First-principles data

triclinic Al2GaInSe6 [P1] by PBEsol (remark: doubtful) => mean high-frequency relative permittivity 7.443, direction-averaged n(0) 2.728
cubic KRbCrF$_{6}$ (potassium rubidium chromium fluoride) [F$\bar{4}$3m] by PBE+U (remark: doubtful) => electronic density of states near the Fermi level (within about 0.4 eV) 0.422 states/eV per atom, spin polarisation of the electronic states near the Fermi level 100 %
rhombohedral Bi [R$\bar{3}$m], (10$\bar{1}$1) slab, 11.1 Å thick layer by SevenNet-0 (machine-learned potential) => γ$_{surf}$ 0.18 J/m^2; vs expt.: Bi (phase not stated): mean surface energy = 0.55 J/m² (523 K, approximate value)
tetragonal In$_{4}$Ga$_{3}$AlN$_{8}$ (indium gallium aluminum nitride) [P$\bar{4}$], neutral point defect N$_{\mathrm{i}}$, 32-atom simulation cell by PBE => maximum host-atom displacement 0.820 angstrom